Computed values

Within r²SCAN+rVV10, Ag2Al2Te3Se (C2) is found to have a square root of the per-axis mean-square displacement (MSD) of Ag at 298 K of 0.175 Å, a square root of the per-axis mean-square displacement (MSD) of Al at 298 K of 0.117 Å, a square root of the per-axis mean-square displacement (MSD) of Te at 298 K of 0.124 Å and a square root of the per-axis mean-square displacement (MSD) of Se at 298 K of 0.123 Å. V4ScSi3 (No. 38) was studied in r²SCAN+SOC, where its MCA constant equals 0.081 MJ/m³ and its magneto-crystalline anisotropy energy E_MCA equals 0.014 meV per magnetic atom. GaAuBaGe2 (No. 119) was studied in r2SCAN, where its principal component of the electric field gradient at the gold site equals -7.03 ×10²¹ V/m² and its quadrupole asymmetry parameter for gold equals 0.00. Within HSE06+SOC, holes in Bi2Ba4O (No. 11) is found to have a thermoelectric power (TEP) at 300 K with doping of 1e+21 per cubic centimetre of 24 uV/K. Within r2SCAN, VWPt2 (Cmmm) is found to have a principal component of the electric field gradient at the platinum site of -13.2 ×10²¹ V/m² and a quadrupole asymmetry parameter for platinum of 0.06. I4/mmm Bi2O2Te(101) on P2/c LuTaO4(010) was studied in r²SCAN+rVV10 with HSE06 band edges, where its conduction band offset ΔEc (positive if lower in LuTaO4) equals -1.15 eV. Within r²SCAN+U, Fe2AcSr3O8 (No. 38) is found to have a square root of the a-axis mean-square displacement of Ac at 298 K of 0.074 Å, an rms vibrational amplitude of Ac in the b direction at 298 K of 0.072 Å, a u_rms,∥c(Ac, 298 K) of 0.059 Å, a square root of the a-axis mean-square displacement of O at 298 K of 0.088 Å, an rms vibrational amplitude of O in the b direction at 298 K of 0.088 Å and a u_rms,∥c(O, 298 K) of 0.085 Å. RuLaSbO6 (No. 149) was studied in HSE06, where its theoretical minimum direct energy gap equals 2.03 eV.